First-principles data

the pre-reactive complex for gas-phase ligand exchange between PtF6 and SiH3N(CH3)2 to give Pt(N(CH3)2)F5 and SiH3F (triplet) was studied in PBE0-D3(BJ)//ωB97X-D3(BJ) (remark: not checked against measurements; strong spin-orbit coupling is left out), where its ΔH_298 with respect to the isolated reactants equals -246.9 kJ/mol.

An O atom (bonded to 2 In and 1 Ga; 3.32 Å from the defect) at an O vacancy holding one H (charge -1; as H on metal; the missing O was bonded to 2 In and 1 Ga; nearest metals In at 1.6 Å, Ga at 2.4 Å, In at 2.4 Å, Ga at 2.8 Å and Zn at 3.1 Å) in a-InGaZnO (In:Ga:Zn = 2:3:1) was studied in HSE06 on r2SCAN geometries (remark: such values missed their lab check; a learned potential made the glass; metals trap two of the electrons, and in HSE06 such forms are almost never as stable as charge +1), where its nuclear quadrupole coupling constant C_Q of ¹⁷O equals 4.71 MHz.

Within PBEsol on r2SCAN geometries, an added Mg atom in a-La2Si2O7 (charge 0, mean over cells' lowest sites) (remark: not checked against measurements; a learned potential made the glass; charge or spin leaves the guest in some cells; the glass settled further in some cells) is found to have a solution energy with bulk magnesium as the reference state of -0.58 eV and a solution energy referenced to the isolated Mg atom of -2.30 eV.

Within r2SCAN+rVV10, a Pca2_1 Hf0.5Zr0.5O2(111) ferroelectric capacitor with Ir(111) electrodes under short-circuit boundary conditions (6 cation planes thick, ordered alloy, fcc Ir strained to fit the film, abrupt single-domain model, polarization counted from cubic fluorite, with 1/2 O removed and 1/2 N added for each outermost cation at its top interface, polarized away from the top interface) (remark: not checked against measurements; includes any change in the interface's reconstruction) is found to have an energy change from the stoichiometric interface (relative to O2 and N2 at 0 K, uncorrected) of 2.65 eV per O replaced.

a slab model of the orthorhombic Pca21 ZrO2 (010) surface (free-standing, 6 cation layers) (polar axis c, with 2 NH3 taken up on each face per 27 Å² cell) was studied in HSE06 on r2SCAN+rVV10 geometries (remark: not checked against measurements; the bare film is only metastable), where its energy of adsorption on the initially bare film, per NH3 (negative when energetically favoured) equals -0.981 eV.

An O atom (bonded to 1 Ga and 3 Zn; 3.53 Å from the defect) at an O vacancy with one H 2.3 Å away (charge -1; as H on metal; the missing O was bonded to 1 Ga and 3 Zn; the metals nearest to the vacant site are Zn at 1.3 Å, Ga at 1.5 Å, Zn at 2.0 Å, Zn at 2.4 Å and Zn at 3.5 Å) in amorphous GaZnO_x (Ga/Zn = 1/5) was studied in LAK on r2SCAN geometries (remark: such values missed their lab check; a learned potential made the glass; metals trap two of the electrons, and in HSE06 such forms are almost never as stable as charge +1), where its nuclear quadrupole coupling constant C_Q of ¹⁷O equals 1.76 MHz.

Ni at the Rh/TiN coincidence phase boundary with (111) planes facing each other and N-terminated TiN (one solute atom per 1.00 nm², matched at 16:13 surface cells, rotated by 13.9°, TiN strained by -0.4% and -0.4%) was studied in r2SCAN (remark: not checked against measurements; an idealized interface, with no sites tried inside the TiN; the host has moments that may be an artifact), where its solute segregation energy to the free TiN fracture surface relative to a substitutional site in bulk Rh (negative if bound) equals -0.28 eV.

the gas-phase abstraction Ta((CH3)3CN)(N(CH3)2)3 + CH3 → Ta((CH3)3CN)(CH3NCH2)(N(CH3)2)2 + CH4 was studied in r2SCAN-D4//ωB97X-D3(BJ) (remark: the same calculation in ωB97M-V missed its lab check on activation energies), where its activation enthalpy at 298 K relative to the separated reactants on the doublet surface equals 17.3 kJ/mol.